Simulation summary

1. Li₄ON₂ (#44): DFT (PBEsol) shear modulus 30 GPa, Young's modulus 72 GPa
2. NaLiV₂Mo₂O₁₂ (#2): r2SCAN+rVV10 shear modulus 41 GPa, Young's modulus 103 GPa
3. Pt2ThSe4 (Cc): r2SCAN+rVV10 shear modulus 21 GPa, Young's modulus 55 GPa
4. delafossite CuRhO₂ (#166): DFT (PBEsol) shear modulus 47 GPa, Young's modulus 129 GPa
5. indium(I) iodide (#225): r2SCAN+rVV10 shear modulus 6 GPa, Young's modulus 17 GPa
6. LaGaN₂ (#122): r2SCAN meta-GGA shear modulus 53 GPa, Young's modulus 139 GPa
7. Hf₆CN₅ (#12): r2SCAN meta-GGA shear modulus 177 GPa, Young's modulus 436 GPa
8. RhTa₁₃O₃₄ (#2): r2SCAN+rVV10 shear modulus 82 GPa, Young's modulus 207 GPa
9. TaWO5 (C2/c): r2SCAN+U shear modulus 106 GPa, Young's modulus 275 GPa
10. ZrNb₃Zn (#99): DFT (PBEsol) shear modulus 36 GPa, Young's modulus 101 GPa
11. titanium monoselenide (#194): r2SCAN meta-GGA shear modulus 82 GPa, Young's modulus 201 GPa
12. Zn₄In₁₅GaO₄N₁₆ (#1): r2SCAN+rVV10 shear modulus 53 GPa, Young's modulus 141 GPa
13. Ag₂AuRhS₄ (#55): r2SCAN meta-GGA shear modulus 26 GPa, Young's modulus 70 GPa
14. CuPt-ordered In₀.₅Ga₀.₅Sb (#160): r2SCAN+rVV10 shear modulus 27 GPa, Young's modulus 68 GPa
15. PdPtP₄ (#14): r2SCAN meta-GGA shear modulus 116 GPa, Young's modulus 283 GPa
16. vanadium digermanide (#180): r2SCAN meta-GGA shear modulus 114 GPa, Young's modulus 271 GPa